WC gives Heusler MnFe2Si a density of states within about 0.2 eV of the Fermi level of 1.000 states/eV per atom, a mean Fermi velocity of 1.301 10⁵ m/s, a spin polarisation near the Fermi level of 98.37 % and a largest spin moment on one atom of 2.352 μB. PBEsol gives CuZr intermetallic (Cm, no. 8) (uniaxial strain ∥ [100]: +0.8%) a density of states within about 0.2 eV of the Fermi level of 0.987 states/eV per atom, an energy relative to the unstrained cell of 0.208 meV/atom and a uniaxial stress, positive in tension of 0.530 GPa. SCAN predicts that In2AlSb3 (indium aluminum antimonide) (P-3m1, no. 164) has a density of states within about 0.2 eV of the Fermi level of 0.569 states/eV per atom. r2SCAN gives NbWMo2 intermetallic (Cmm2, no. 35) a density of states within about 0.2 eV of the Fermi level of 0.449 states/eV per atom and a mean Fermi velocity of 7.167 10⁵ m/s. LDA predicts that TaPtS4 (tantalum platinum sulfide) (P2/m, no. 10) (at p = 3 GPa) has a density of states within about 0.2 eV of the Fermi level of 0.559 states/eV per atom. r2SCAN gives Ti6SnSb (P-6m2) (at 7.5 GPa) a density of states within about 0.2 eV of the Fermi level of 1.087 states/eV per atom. PBEsol predicts that NaSb (P4/mmm) has a density of states within about 0.2 eV of the Fermi level of 0.305 states/eV per atom and a mean Fermi velocity of 11.76 10⁵ m/s. PBE predicts that InAgO (indium silver oxide) (Cmme, no. 67) (remark: doubtful) has a density of states within about 0.2 eV of the Fermi level of 0.067 states/eV per atom. rSCAN predicts that HfZrN2 (P-6m2) (-1% biaxial strain in the (0001) plane) has a density of states within about 0.2 eV of the Fermi level of 0.263 states/eV per atom. PBE predicts that Co3PtSi4 (R3) (+1.12% shear strain between [11-20] and [0001]) has a density of states within about 0.2 eV of the Fermi level of 0.431 states/eV per atom, an energy relative to the unstrained cell of 0.362 meV/atom and a shear stress of 0.861 GPa. PBEsol gives Mn5FeGe2 (manganese iron germanide) (Amm2, no. 38) (shear strain of +1.5% between the [100] and [010] directions) a density of states within about 0.2 eV of the Fermi level of 0.824 states/eV per atom, a spin polarisation near the Fermi level of 23.05 %, a largest spin moment on one atom of 1.610 μB, an energy relative to the unstrained cell of 0.622 meV/atom and a shear stress of 1.135 GPa. PBE predicts that Ti2NbN3 (titanium niobium nitride) (P-3m1, no. 164) (under biaxial strain of -0.5% in the (0001) plane) has a density of states within about 0.2 eV of the Fermi level of 0.456 states/eV per atom and a mean in-plane stress, positive in tension of -2.411 GPa.